At the r2SCAN on HSE06 geometries level, the S_Si–V_Si center in Si (charge -1, spin 1/2, about Cs symmetry, nucleus: Si with 4 Si at 2.36 Å, 4.09 Å from the atom with the most spin, mean of 2 alike) (remark: sensitive to the k-mesh) shows a net spin on the atom (in its Voronoi cell) of 0.017 electrons.